Computed values

DD-PBE0 on HSE06 geometries gives Mn on Ga's site next to S on N's site in wurtzite GaN in P63mc (charge +1, spin 2, about Cs symmetry, nucleus: Ga with 4 N at 1.93 to 1.96 Å, 3.28 Å from the atom with the most spin, mean of 2 alike) an e²qQ/h for ⁶⁹Ga of -5.92 MHz and a N↑ − N↓ in the atom's Voronoi cell of 0.011 electrons.

DD-PBE0 on HSE06 geometries gives the Fe-N pair (Fe_Ga–N_O) in monoclinic Ga2O3 (charge +1, spin 5/2, on the Ga site with 6 O at a mean 2.00 Å and the O site with 3 Ga at a mean 1.87 Å, about Cs symmetry, nucleus: Ga with 4 O at 1.83 to 1.86 Å, 3.34 Å from the atom with the most spin, mean of 2 alike) an e²qQ/h for ⁶⁹Ga of 15.8 MHz and a N↑ − N↓ in the atom's Voronoi cell of 0.006 electrons.